Calculated properties

| Compound | System | Functional | Remark | Change in adsorption energy relative to the clean surface (positive = weaker binding) [eV] |
|---|---|---|---|---|
| SiH$_{3}$ adsorbed on the (10$\bar{1}$5) surface of Ru precovered with 2.4 Me-amd per nm² | 1.69 nm² cell, Me-amd: N,N'-dimethylacetamidinate | optB88-vdW//rev-vdW-DF2 | the same calculation in rev-vdW-DF2 missed its lab check on clean surfaces; an adsorbed state may be short-lived; the clean surface's cell may differ in width | 0.21 |